{"formula": "CaZn2PI3", "sg": "Pm", "xc": "PET-OMAD-S+D3(BJ) (machine-learned potential)", "lowest q = 0 optical phonon frequency ν_opt (minus sign if imaginary) [cm^-1]": 24.99}
{"formula": "LiScAuAl", "sg": "F-43m", "xc": "DFT (r2SCAN)", "lowest q = 0 optical phonon frequency ν_opt (minus sign if imaginary) [cm^-1]": 173.0}
{"formula": "YbNi2Si2", "sg": "I4/mmm", "case": "(100) plane strained biaxially by -0.75%", "xc": "DFT (r2SCAN)", "lowest q = 0 optical phonon frequency ν_opt (minus sign if imaginary) [cm^-1]": 132.8}
{"formula": "Ag2Al2Se2TeS", "sg": "P1", "case": "under an applied pressure of 4 GPa", "xc": "DFT (PBEsol)", "lowest q = 0 optical phonon frequency ν_opt (minus sign if imaginary) [cm^-1]": 25.17, "orientationally averaged electronic relative permittivity εr,∞": 7.934, "long-wavelength refractive index n∞ averaged over polarisation directions": 2.817}
{"formula": "ZrNi3Si2", "sg": "P6/mmm", "xc": "HISS", "remark": "doubtful", "lowest q = 0 optical phonon frequency ν_opt (minus sign if imaginary) [cm^-1]": 117.4}
{"formula": "La4Ti3O12", "sg": "R-3", "case": "-1.2% biaxial strain in the (11-20) plane", "xc": "DFT (r2SCAN)", "lowest q = 0 optical phonon frequency ν_opt (minus sign if imaginary) [cm^-1]": 90.03, "orientationally averaged electronic relative permittivity εr,∞": 5.523, "long-wavelength refractive index n∞ averaged over polarisation directions": 2.350}
{"formula": "RuPdAs", "sg": "F-43m", "xc": "optB88-vdW", "lowest q = 0 optical phonon frequency ν_opt (minus sign if imaginary) [cm^-1]": 194.8}
{"formula": "In3P2N", "sg": "P3m1", "xc": "DFT (PBEsol)", "lowest q = 0 optical phonon frequency ν_opt (minus sign if imaginary) [cm^-1]": 43.84}
{"formula": "SrPtSn2Si", "sg": "I4mm", "xc": "DFT (r2SCAN)", "lowest q = 0 optical phonon frequency ν_opt (minus sign if imaginary) [cm^-1]": 83.24}
{"formula": "CuBiTe", "sg": "Pmn2_1", "xc": "DFT (PBEsol)", "lowest q = 0 optical phonon frequency ν_opt (minus sign if imaginary) [cm^-1]": 43.14}
{"formula": "NiCu2", "sg": "I4/mmm", "case": "uniaxial strain ε = -2.4% along [110]", "xc": "DFT (r2SCAN)", "lowest q = 0 optical phonon frequency ν_opt (minus sign if imaginary) [cm^-1]": 151.3}
{"formula": "ZnAl2O4 spinel", "sg": "Fd-3m", "case": "uniaxial strain ε = -1.5% along [110]", "xc": "PET-OMAD-S (machine-learned potential)", "lowest q = 0 optical phonon frequency ν_opt (minus sign if imaginary) [cm^-1]": 181.4}
{"formula": "Hf3TaO", "sg": "Pm-3m", "case": "+1.5% uniaxial strain along [110]", "xc": "DFT (PBEsol)", "lowest q = 0 optical phonon frequency ν_opt (minus sign if imaginary) [cm^-1]": 112.5}
{"formula": "MgCdZnTe3", "sg": "P6_3mc", "xc": "PET-OMAD-S (machine-learned potential)", "lowest q = 0 optical phonon frequency ν_opt (minus sign if imaginary) [cm^-1]": 18.35, "isotropic average of the lattice thermal conductivity tensor at 300 K [W/m·K]": 4.182, "lattice thermal conductivity perpendicular to the c axis at 300 K [W/m·K]": 4.448, "c-axis phonon thermal conductivity κph at T = 300 K [W/m·K]": 3.650, "direction-averaged lattice contribution to the thermal conductivity at 300 K with every element isotopically pure [W/m·K]": 4.287}
{"formula": "AlInGa2S4Se2", "sg": "P1", "case": "uniaxial strain ε = +1.6% along [010]", "xc": "DFT (PBEsol)", "lowest q = 0 optical phonon frequency ν_opt (minus sign if imaginary) [cm^-1]": 38.66}
{"formula": "LiCa4P3N6", "sg": "Im-3m", "xc": "hybrid DFT (HSE06)", "lowest q = 0 optical phonon frequency ν_opt (minus sign if imaginary) [cm^-1]": -711.4}
{"formula": "ZrSnSSe3", "sg": "P3m1", "xc": "rVV10", "lowest q = 0 optical phonon frequency ν_opt (minus sign if imaginary) [cm^-1]": 22.61}
{"formula": "SrBi2ZrO6", "sg": "R-3", "xc": "DFT (PBEsol)", "lowest q = 0 optical phonon frequency ν_opt (minus sign if imaginary) [cm^-1]": 77.90, "orientationally averaged electronic relative permittivity εr,∞": 5.231, "long-wavelength refractive index n∞ averaged over polarisation directions": 2.287, "double refraction (ne − no)": -0.018}
{"formula": "SiGe", "sg": "P-6m2", "xc": "Tersoff (force field)", "lowest q = 0 optical phonon frequency ν_opt (minus sign if imaginary) [cm^-1]": 84.63}
{"formula": "CuCd2InSe4", "sg": "Cm", "case": "(010) plane strained biaxially by -1%", "xc": "SevenNet-0 (machine-learned potential)", "lowest q = 0 optical phonon frequency ν_opt (minus sign if imaginary) [cm^-1]": 30.22}
{"formula": "MgHfPt4Zn2", "sg": "P4/mmm", "xc": "MACE-MPA-0 (machine-learned potential)", "lowest q = 0 optical phonon frequency ν_opt (minus sign if imaginary) [cm^-1]": -37.81}
{"formula": "half-Heusler HfCoBi", "xc": "DFT (LDA)", "lowest q = 0 optical phonon frequency ν_opt (minus sign if imaginary) [cm^-1]": 155.1}
{"formula": "Heusler GdPd2In", "case": "(001) plane strained biaxially by -1%", "xc": "hybrid DFT (HSE06)", "lowest q = 0 optical phonon frequency ν_opt (minus sign if imaginary) [cm^-1]": 63.59}
{"formula": "Ga5N2P3", "sg": "R3m", "xc": "DFT (PBEsol)", "lowest q = 0 optical phonon frequency ν_opt (minus sign if imaginary) [cm^-1]": 57.79}
{"formula": "La2GeMoO8", "sg": "I-4", "case": "(001) plane strained biaxially by +0.8%", "xc": "DFT (r2SCAN)", "lowest q = 0 optical phonon frequency ν_opt (minus sign if imaginary) [cm^-1]": 82.03, "orientationally averaged electronic relative permittivity εr,∞": 4.279, "long-wavelength refractive index n∞ averaged over polarisation directions": 2.069, "double refraction (ne − no)": -0.049}
{"formula": "L12 MnNi3", "case": "(001) plane strained biaxially by -0.8%", "xc": "MACE-MPA-0 (machine-learned potential)", "lowest q = 0 optical phonon frequency ν_opt (minus sign if imaginary) [cm^-1]": 191.8}
{"formula": "LiBeP", "sg": "P4/nmm", "case": "uniaxial strain ε = +0.75% along [001]", "xc": "DFT (PBEsol)", "lowest q = 0 optical phonon frequency ν_opt (minus sign if imaginary) [cm^-1]": 196.0, "isotropic average of the lattice thermal conductivity tensor at 300 K [W/m·K]": 9.588, "lattice thermal conductivity perpendicular to the c axis at 300 K [W/m·K]": 11.85, "direction-averaged lattice contribution to the thermal conductivity at 300 K with every element isotopically pure [W/m·K]": 9.691}
{"formula": "Li3POSe3", "sg": "Cm", "xc": "DFT (PBEsol)", "lowest q = 0 optical phonon frequency ν_opt (minus sign if imaginary) [cm^-1]": 66.16, "orientationally averaged electronic relative permittivity εr,∞": 5.191, "long-wavelength refractive index n∞ averaged over polarisation directions": 2.278}
{"formula": "Zn4SSe2Te", "sg": "Pmm2", "xc": "MACE-MPA-0+D3(BJ) (machine-learned potential)", "lowest q = 0 optical phonon frequency ν_opt (minus sign if imaginary) [cm^-1]": 40.85}
{"formula": "PdNiCu4", "sg": "P4/mmm", "xc": "DFT (PBEsol)", "lowest q = 0 optical phonon frequency ν_opt (minus sign if imaginary) [cm^-1]": 97.38, "phonon-induced electrical resistivity parallel to the basal plane at 300 K [μΩ-cm]": 2.706, "phonon resistivity ρph parallel to c at T = 300 K [μΩ-cm]": 2.856, "electron MFP at 300 K [nm]": 31.68}
{"formula": "Ca2AgAl7", "sg": "P4mm", "xc": "PET-OMAD-S (machine-learned potential)", "lowest q = 0 optical phonon frequency ν_opt (minus sign if imaginary) [cm^-1]": 79.82}
{"formula": "Be4ZrTi", "sg": "Immm", "xc": "hybrid DFT (HSE06)", "lowest q = 0 optical phonon frequency ν_opt (minus sign if imaginary) [cm^-1]": 105.1}